dissociation of adsorbed CH3C(C)C(C)CH3 into adsorbed CH3C(C)C(C)CH2 and H on Ru(0001) by rev-vdW-DF2 (remark: not checked against measurements) => reaction energy with each species adsorbed separately -0.09 eV